Computed values

When CrFCl$_{2}$ (space group Immm) (+2% biaxial strain in the (001) plane) is calculated with HSE06+BSE, the binding energy of the first direct exciton is 2.669 eV.
We ran PBEsol on Mn4SnC2As (space group P-6m2) (remark: not the ground state) and found that its V/N is 11 A^3/atom.
When PdAu$_{6}$Al (space group P4/mmm) is calculated with PBEsol, the calculated density is 16.73 g/cm³, the average nearest-neighbour interatomic distance is 2.823 Å, the cell parameter a is 4.068 Å, the c is 7.889 Å and the mean distance between the palladium site and the 12 closest atoms is 2.862 Å.
We ran SevenNet-l3i5 (machine-learned potential) on NbTaSi$_{3}$C$_{5}$ (space group P3m1) and found that its bulk modulus B$_{0}$ is 193 GPa.
When VGe$_{2}$ (space group Fddd) is calculated with PBEsol, the Debye temperature (elastic) is 461.7 K.
When Heusler Co$_{2}$FeSi (+5.4% shear strain between [001] and [110]) is calculated with PBEsol (remark: doubtful: the average over energy may be far from the value at the Fermi level itself, and can even change the other way), the mean density of states in a window of roughly ±0.2 eV centred on E$_{F}$ is 1.213 states/eV per atom.
When TiNbN$_{2}$ (space group P4/mmm) (+0.8% biaxial strain in the (001) plane) is calculated with mBEEF, the V/N is 10 A^3/atom.
When Ti$_{2}$Fe$_{2}$Ir$_{2}$SnAl (space group P-4m2) (-3% uniaxial strain along [110]) is calculated with PBEsol (remark: doubtful), the E(ε) − E(0) is 8.890 meV/atom.
When NbCr3C4 (space group Pm-3m) (-3% biaxial strain in the (001) plane) is calculated with SCAN+rVV10 (remark: doubtful), the V/N is 9 A^3/atom.
We ran HSE06+D3 on C14H14N4O4 (space group P-1) (+3% biaxial strain in the (100) plane) and found that its calculated lowest direct bandgap is 3.245 eV.
We ran PBEsol on YbCl$_{2}$ (space group Pnnm) and found that its Debye temperature (elastic) is 189.0 K.
We ran MACE-MPA-0 (machine-learned potential) on MgCdZn$_{4}$Se$_{6}$ (space group Cm) and found that its lowest zone-center optical phonon frequency (negative if imaginary) is 47.25 1/cm.
We ran revPBE0 on KBrCl$_{6}$ (space group C2/m) (+3% shear strain between [100] and [010]) (remark: doubtful: the step to a band edge, which was taken from another method's bands, may not hold here) and found that its calculated lowest direct bandgap is 4.114 eV.
We ran r2SCAN on Ba$_{3}$SrCo$_{2}$O$_{9}$ (space group P-3m1) and found that its V/N is 14 A^3/atom.
When BaVCoP$_{2}$ (space group I-4m2) is calculated with MN15-L (remark: doubtful), the mean density of states in a window of roughly ±0.2 eV centred on E$_{F}$ is 0.596 states/eV per atom and the highest spin magnetic moment among all atomic sites is 2.056 μ_B.
We ran PET-OMat-S (machine-learned potential) on Sr3Cd2SnGe (space group C2/c) and found that its speed of sound (shear waves, polycrystal) is 1.676 km/s and its Debye temperature (elastic) is 174.6 K.